Simulation summary

r2SCAN+D3(BJ) run on CsAs4F13 (space group I-4), neutral F vacancy (VF) (site 4 of 4), 36-atom host supercell, chemical potentials taken from the elemental phases (remark: doubtful: it includes the strain energy of another functional's geometry) finished: defect formation energy = 4.59 eV
LDA run on Sc2Ge2Te5 (space group P-3m1), neutral Te vacancy (VTe) (next to 3 Ge and 3 Sc), 36-atom host supercell, chemical potentials taken from the elemental phases (remark: doubtful: it includes the strain energy of another functional's geometry) finished: defect formation energy = 2.78 eV